Simulation summary

Zn<sub>2</sub>TaTi<sub>3</sub>C<sub>2</sub> (space group P3m1) / HISS+SOC / density of states within about 0.2 eV of the Fermi level 0.377 states/eV per atom
NiFeCaSi<sub>2</sub> (space group I-4m2), -3% biaxial strain in the (001) plane / LDA / density of states within about 0.2 eV of the Fermi level 0.453 states/eV per atom
GaAlNBi (space group Pmn2<sub>1</sub>) / v2-sregTM / density of states within about 0.2 eV of the Fermi level 0.295 states/eV per atom
Pt<sub>2</sub>CoSc<sub>3</sub> (space group P4/mmm), -1.5% biaxial strain in the (001) plane / SCAN / density of states within about 0.2 eV of the Fermi level 0.450 states/eV per atom
Sr2ZrTaO6 (space group Fm-3m) / HSE / density of states within about 0.2 eV of the Fermi level 0.176 states/eV per atom
SnAu (space group P4/mmm) / GGA-PBEsol / density of states within about 0.2 eV of the Fermi level 0.430 states/eV per atom / mean Fermi velocity 12.03 10⁵ m/s
WPt2Co (space group Cmcm), at 4 GPa / r2SCAN+rVV10 / density of states within about 0.2 eV of the Fermi level 0.834 states/eV per atom / spin polarisation near the Fermi level -9.96 % / largest spin moment on one atom 1.763 μB
Bi<sub>3</sub>Se<sub>4</sub> (space group R-3m) / rev-vdW-DF2 / density of states within about 0.2 eV of the Fermi level 0.419 states/eV per atom
RhCaN (space group P4<sub>2</sub>/mmc) / r²SCAN / density of states within about 0.2 eV of the Fermi level 0.419 states/eV per atom
ordered LaAs<sub>0.8</sub>Sb<sub>0.2</sub> (space group I4/mmm), -0.75% biaxial strain in the (001) plane / HSE / density of states within about 0.2 eV of the Fermi level 0.039 states/eV per atom
RhAu5 (space group C2/m) / r²SCAN / density of states within about 0.2 eV of the Fermi level 0.620 states/eV per atom
SnIrBaO<sub>6</sub> (space group P312) / GGA-PBEsol / density of states within about 0.2 eV of the Fermi level 0.430 states/eV per atom / spin polarisation near the Fermi level 46.29 % / largest spin moment on one atom 1.332 μB